Calculated properties

At the ωB97M-V/SMD//B3LYP-D4 with 12 explicit outer waters level, H⁺ release from aqueous [Ru(SO4)(H2O)5]⁺ to form dissolved [Ru(SO4)(OH)(H2O)4] (ligand, in any protonation state: sulfate) (remark: this method missed its lab check; the method's mean absolute error on like measurements is 1.6 log units; a structure keeps a stray imaginary mode) shows a pKa at 25 °C of 3.3 and a standard Gibbs energy of reaction at 25 °C of 18.9 kJ/mol.
At the LC-ωPBE-D3(BJ)/SMD//B3LYP-D4 with no outer waters and a literature proton hydration energy level, the loss of H⁺ from the neutral complex [CrO2(O2)(H2O)] to give [CrO2(O2)(OH)]⁻ in water (ligand, in any protonation state: peroxide) (remark: the same calculation in ωB97M-V/SMD missed its lab check; the method's mean absolute error on like measurements is 4.1 log units) shows a pKa at 25 °C of -1.5.
At the ωB97M-V/SMD//B3LYP-D4 with no outer waters and a literature proton hydration energy level, the aqueous equilibrium [PdCl(H2O)3]⁺ ⇌ [PdCl(OH)(H2O)2] + H⁺ (remark: this method missed its lab check; the method's mean absolute error on like measurements is 4.1 log units) shows a pKa at 25 °C of 0.1 and a standard Gibbs energy of reaction at 25 °C of 0.8 kJ/mol.
According to LC-ωPBE-D3(BJ)/SMD//B3LYP-D4 with no outer waters and a literature proton hydration energy, the dissociation of [Ru(C6H5N3)(H2O)5]³⁺ into [Ru(C6H5N3)(OH)(H2O)4]²⁺ and H⁺ in water (ligand, in any protonation state: benzotriazole) (remark: the same calculation in ωB97M-V/SMD missed its lab check; the method's mean absolute error on like measurements is 4.1 log units) has a pKa at 25 °C of -5.0.